Compound; Space group; Case; Theory; Remark; Result
hafnium(IV) silicate; I4_1/amd, #141; Ti incorporated on the Hf sublattice neighboring H at an interstitial site, charge +1; r2SCAN; -; "Bader charge of Si (one atom 2.9 Å from the defect's centre) 3.18 e; Bader charge of O (one atom 2.9 Å from the defect's centre, the lower in value of 2 sorts there) -1.50 e; Bader charge of O (one atom 2.9 Å from the defect's centre, the higher in value of 2 sorts there) -1.39 e; Bader charge of O (one atom 3.0 Å from the defect's centre) -1.43 e; Bader charge of Hf (one atom 3.2 Å from the defect's centre) 2.73 e; Bader charge of O (one atom 3.2 Å from the defect's centre) -1.48 e"
Si(111), with one OH on each top Si atom; -; band of the Si-O stretch of OH bonded to Hf and Si (2 modes per cell) at the reacting site after the step O-H* + HfCl4 → O-HfCl3* + HCl, 1.2 nm² cell; rev-vdW-DF2; "an idealized termination; the product may have lower forms"; harmonic wavenumber (intensity-weighted mean) 682 cm-1
chd adsorbed on Ir(111) precovered with 1.9 (MeCp) per nm²; -; 1.61 nm² cell, chd: 1,3-cyclohexadiene; rev-vdW-DF2; "this method missed its lab check on clean surfaces; the clean surface's cell may differ in width"; change in adsorption energy from the clean surface (positive if weaker) 0.36 eV
bare Mo(110); -; "band of the C-C stretch of CH3 bonded to C (mixed with the symmetric N-C stretch of CH bonded to two C and N; the 3rd highest in wavenumber of 3 such; one mode per cell) at the reacting site after the step SiH3(NiPr2) → SiH3* + NiPr2*, 1.1 nm² cell"; rev-vdW-DF2; "such values missed their lab check in r2SCAN+rVV10; the product may have lower forms"; harmonic wavenumber 739 cm-1
second intermediate in the aqueous cleavage of the Si-N bond of Si(CH3)(NH2)2-NHSiH3 (a cluster model of SiCN) by F⁻ with NH4⁺; -; "3 further explicit waters, etchant at 1 mol/L, its parts already together, associative path; at this point: adduct"; B3LYP-D4/C-PCM; -; "Si-N distance (bond to the leaving group) 1.754 Å; Si-F distance (new bond) 1.931 Å; angle between the new bond and the bond to the leaving group 84 degrees"
GaN, layered hexagonal, buckling suppressed by constraint, cation-site dopants Ca (33.3%) and Nb (16.7%); -; stress-free, one quasi-random Ga24Ca16Nb8N48 cell; r2SCAN+rVV10; not checked against measurements; energy relative to the wurtzite phase 117.1 meV per formula unit
reaction Si2Cl6* → 2 SiCl3* on Ni-terminated δ-Ni2Si(100) (axes b < a < c) precovered with 3.8 Cl per nm²; -; 1.05 nm² cell; harmonic transition-state theory on optB88-vdW//rev-vdW-DF2; "the same calculation in rev-vdW-DF2 missed its lab check on clean surfaces' barriers; the layer rearranges into a higher form than its reference, and a lower one may exist; the barrier may be too high, as the path starts above the reactants' lowest state; the surface itself rearranges; only an estimate, as no saddle converged; may be too fast, as any rise to the separated fragments isn't counted"; "log10 of the forward rate constant in s⁻¹ (200 °C) 5.5; log10 of the forward rate constant in s⁻¹ (300 °C) 6.6; log10 of the forward rate constant in s⁻¹ (400 °C) 7.4"
4H-carborundum; -; P incorporated on the Si sublattice neighboring vanadium incorporated on the Si sublattice, 4H polytype, charge +1, spin 1/2, on the quasi-cubic site of Si and the quasi-cubic site of Si, about C1 symmetry, nucleus: Si with 4 C at 1.88 to 1.89 Å, 3.06 Å from the atom with the most spin; DD-PBE0 on HSE06 geometries; -; net spin on the atom (in its Voronoi cell) 0.009 electrons
hydroxylated rutile-phase SnO2(110) with 4.7 on-top OH and 4.7 bridging OH per square nanometre; -; "surface O atom (bonded to H and Sn, and to In of the adsorbate; donating an H bond to O; 0.1 Å above the adsorbate-free surface's top heavy atom) beside the adsorbed product of the step O-H* + InMe3 → O-InMe2* + CH4, coverage 0.78 per nm²"; r2SCAN on r2SCAN+rVV10 geometries; the product may have lower forms; "Bader charge of O (ground state) -1.29 e; Bader charge of O (with the core hole, counting its charge) -0.82 e"
dititanium nitride; P4_2/mnm, #136; Cr at an interstitial site; RPBE on r2SCAN geometries; not checked against measurements; solution energy (against bulk Cr) 4.54 eV
vanadium disilicide; P6_222, #180; random distribution of silicon vacancies, 3.2 per 100 lattice sites, or 5% of the Si sites, begun with parallel moments; PBEsol; -; "mean size of an atom's magnetic moment 0.00 μB; largest size of an atom's magnetic moment 0.11 μB"
amorphous In-Ga mixed oxide with a molar In-to-Ga ratio of 1:1; -; O atom (bonded to 4 In at 2.11 to 2.33 Å), defect-free, quenched sample 8; r2SCAN with semicore states; "such values missed their lab check; a learned potential made the glass"; quadrupole coupling C_Q of ¹⁷O -1.60 MHz
germanium; -; substitutional B neighboring substitutional N, net spin 0 μB at charge 0 and 1 μB at charge -1; DD-r2SCAN; the pair isn't bound at some charges; "mass-weighted displacement ΔQ between the charge states (0/-1) 1.16 amu^½ Å; largest displacement of an atom between the charge states (0/-1) 0.10 Å"
amorphous Ga-Zn mixed oxide with a molar Ga-to-Zn ratio of 5:1; -; "H atom (of a hydroxyl; nearest O at 1.007 and 1.55 Å; its O has Ga at 1.91 Å (which has 5 O), Ga at 1.95 Å (3 O)) at interstitial H (charge -1; as a hydroxyl; nearest metals Ga at 2.4 Å, Ga at 2.5 Å, Ga at 2.6 Å, Ga at 2.6 Å and Ga at 2.9 Å)"; HSE06 on r2SCAN geometries; "such values missed their lab check, which had only other elements; a learned potential made the glass; metals trap two of the electrons; includes a lasting rearrangement of the glass"; "quadrupole coupling C_Q of ²H 0.172 MHz; field-gradient asymmetry η 0.19"
aluminium nitride; -; Ga incorporated on the Al sublattice neighboring a N-site vacancy, charge +2, spin 1/2, about Cs symmetry, nucleus: Ga with 3 N at 1.89 to 1.90 Å, part of the defect and with the most spin; HSE06; the isotropic part lacks core polarization; "principal ⁶⁹Ga hyperfine value (smallest in size) 116 MHz; principal ⁶⁹Ga hyperfine value (middle in size) 116 MHz; principal ⁶⁹Ga hyperfine value (largest in size) 236 MHz"
intermediate in the aqueous oxidation of the Si-Si bond of SiH2-SiH2 in the ring SiH2(SiH2)4 (a cluster model of amorphous silicon) by peracetic acid; -; "3 further explicit waters, etchant at 1 mol/L, multistep oxidation; at this point: adduct"; B3LYP-D4/C-PCM; -; "Si-Si distance (bond to the leaving group) 2.367 Å; Si-O distance (new bond) 2.030 Å; angle between the new bond and the bond to the leaving group 84 degrees"
F- and NH-containing amorphous Si3N4 after atomic rearrangement; -; one impact of a neutral 50 eV Ar atom, incident at 75° from the normal, on a line that passes 1.95 Å from F 0.4 Å below the top and 1.99 Å from H 0.7 Å above the top, slab at 0 K; r2SCAN molecular dynamics; "one trajectory, not a mean; a learned potential made the glass"; "kinetic energy of the atoms that stay (at the run's end, after 256 fs) 1.56 eV; gain in potential energy (at the run's end, after 256 fs) 4.43 eV; energy carried off by the damping that stands for the surrounding solid (at the run's end, after 256 fs) 2.85 eV"
amorphous In-Ga oxide (In:Ga = 3:1); -; "O atom (bonded to 3 In; 3.63 Å from the defect) at an O vacancy (charge +2; the missing O was bonded to 3 In and 1 Ga; nearest metals In at 2.0 Å, In at 2.0 Å, Ga at 2.2 Å, In at 2.6 Å and Ga at 3.7 Å)"; HSE06 on r2SCAN geometries; "such values missed their lab check; a learned potential made the glass; the sign means little, as η is near 1"; quadrupole coupling C_Q of ¹⁷O -3.20 MHz
monoclinic Hf0.5Zr0.5O2 (P21/c) alloyed with Y and Mo at 12.5% and 6.25% of the metal sites, respectively; -; stress-free, one quasi-random Hf13Zr13Y4Mo2O64 cell; r2SCAN+rVV10; not checked against measurements; theoretical band gap (counting any defect levels) 2.06 eV
Sb on Si's site near the interface of SiO2 on Si(001) (model 3); -; 1.2 Å into the amorphous SiO2 from interface 2, at a site bonded to 4 O; r2SCAN; "one site in one model; includes a wider rearrangement of the stack; not converged with the cell's size; the same calculation in HSE06 missed its lab check"; effective correlation energy U (charge 0) 0.32 eV
MgO; Fm-3m; N on O's site next to interstitial H, charge +1, Cs but nearly C3v symmetry, local vibrational mode: the 3rd highest of 3, a bend or wag of H across its bond to N; r2SCAN; -; "share of the mode's kinetic energy (on the defect's H) 0.93; share of the mode's kinetic energy (on a Mg 1.92 Å from the defect's H, the higher in share of 2 such) 0.03; share of the mode's kinetic energy (on a Mg 1.92 Å from the defect's H, the lower in share of 2 such) 0.03; angle of the motion from a ⟨110⟩ direction (for the defect's H) 0 degrees"
isolated (10-11)-oriented La2O3 film with 6 cation layers, taken from the hexagonal P-3m1 structure; -; indexed on a 3.9 × 3.9 × 6.1 Å cell, 2×1 cell, with 3 H2O taken up on each face per 55 Å² cell; r2SCAN+rVV10; not checked against measurements; "mean bond length of O bound to 3 cations (at the surface) 2.28 Å; mean Bader charge of O bound to 3 cations (at the surface) -1.32 e; mean bond length of O bound to 4 cations (at the surface) 2.39 Å; mean Bader charge of O bound to 4 cations (at the surface) -1.35 e; mean bond length of OH bound to 2 cations (at the surface) 2.58 Å; mean Bader charge of OH bound to 2 cations (at the surface) -0.77 e"
amorphous phase of In-Ga-Zn-O with 3:1:1 cation stoichiometry; -; O atom (bonded to 4 In at 2.10 to 2.19 Å), defect-free, quenched sample 5; LAK on r2SCAN geometries; "such values missed their lab check; a learned potential made the glass"; quadrupole coupling C_Q of ¹⁷O -1.26 MHz
amorphous In-Ga-Zn oxide (In:Ga:Zn = 1:1:2); -; Ga atom (bonded to 4 O at 1.80 to 1.89 Å) (the highest in coupling of 3 such), defect-free, quenched sample 8; r2SCAN with semicore states; "such values missed their lab check; a learned potential made the glass"; quadrupole coupling C_Q of ⁷¹Ga 21.3 MHz